Simulation summary

According to OFR2, orthorhombic Pd<sub>6</sub>CoAl<sub>2</sub> (Fmmm) has a magnetic moment per atom of 0.27 μ_B/atom.
At the N12 level, monoclinic ReAu<sub>3</sub>Cu (C2/c) ((100) in-plane biaxial strain of -3%, no out-of-plane cell relaxation) shows a magnetic moment per atom of 0.00 μ_B/atom.
According to DFT-PBEsol, cubic Mo<sub>4</sub>GaTe<sub>4</sub>Se<sub>4</sub> (F-43m) (remark: doubtful: the smearing may have much effect on the result) has a magnetic moment per atom of 0.05 μ_B/atom.
According to AM05, BaSrScFeO6 (F-43m) (remark: not the ground state) has a magnetic moment per atom of 0.30 μ_B/atom.
At the DFT-PBEsol level, hcp Co (P6<sub>3</sub>/mmc) (magnetic configuration: parallel) shows a magnetic moment per atom of 1.53 μ_B/atom. In the lab, Co (P63/mmc) shows a saturation moment per atom of 1.74 μB (0 K).
At the PBEsol+SOC level, Fe2PtPdNi4 (P4/mmm) shows a magnetic moment per atom of 1.16 μ_B/atom.
According to OFR2, BaFeSbO6 (P312) (spins alternating (10-11) planes) has a magnetic moment per atom of 0.00 μ_B/atom.
At the optB88-vdW level, tetragonal Pb<sub>2</sub>RuTaO<sub>6</sub> (P4/mmm) shows a magnetic moment per atom of 0.10 μ_B/atom.
According to BEEF-vdW, monoclinic RuCo<sub>6</sub> (C2/m) has a magnetic moment per atom of 1.32 μ_B/atom.
At the DFT (r2SCAN) level, RhNi7 (Fm-3m) (-1.6% biaxial strain in the (001) plane) shows a magnetic moment per atom of 0.75 μ_B/atom.
At the rVV10 level, monoclinic OsSe<sub>2</sub>Br<sub>12</sub> (C2/m) shows a magnetic moment per atom of 0.13 μ_B/atom.
At the DFT-PBEsol level, tetragonal Mn<sub>3</sub>CoNi<sub>4</sub> (P4/mmm) (under biaxial strain of -3% in the (001) plane) shows a magnetic moment per atom of 0.78 μ_B/atom.